Calculations on the reaction MoO2(acac)2 → MoO2(acac)* + acac* (MoO2(acac)2 = bis(acetylacetonato)dioxomolybdenum) on clean TiN (100) facet (cell footprint 1.78 nm²) with r2SCAN+rVV10 (remark: this method missed its lab check on barriers; a higher saddle may lie on the way; crowded by its periodic images; the adsorbed molecule has a nearly broken bond; the saddle may be that of another motion) yield an ETS − EIS, with the adsorbed state as initial state (IS) of 0.96 eV.
With HSE06-D3(BJ)//r2SCAN+rVV10, we obtain for the reaction O-H* + Ru(EtCp)2 → O-Ru(EtCp)* + EtCpH (Ru(EtCp)2 = bis(ethylcyclopentadienyl)ruthenium) on hydroxylated m-HfO2(-111) (2.3 terminal OH/nm², 2.3 bridging OH/nm²) (cell footprint 1.31 nm²) (remark: r2SCAN+rVV10 missed its lab check on barriers) an ETS − EIS, with the adsorbed state as initial state (IS) of 2.26 eV and an apparent activation energy relative to the separated reactants of 0.97 eV.
With rev-vdW-DF2//r2SCAN+rVV10, we obtain for the reaction Cl* + Hf(NEtMe)4 → NEtMe* + HfCl(NEtMe)3 (Hf(NEtMe)4 = tetrakis(ethylmethylamido)hafnium) on (101) surface of α-cristobalite SiO2 with an areal chlorine density of 4.9 nm⁻² (cell footprint 1.63 nm²) (remark: r2SCAN+rVV10 missed its lab check on barriers; a lower path may exist) an ETS − EIS, with the adsorbed state as initial state (IS) of 0.97 eV and an apparent activation energy relative to the separated reactants of 0.33 eV.